Calculated properties

Zn15NiW8O32 (P1) by r²SCAN+U -> mass density 6.73 g/cm3, energy relative to the most stable decomposition products 156 meV/atom
PbTi2Sc (Cmcm, no. 63) by r²SCAN -> bulk modulus 89 GPa